RhCu$_4$Zn$_5$ (P4/mmm) | PBEsol | C$_{33}$: 168.4 GPa | C$_{44}$: 95.49 GPa | Poisson's ratio ν$_H$ in the Hill approximation: 0.347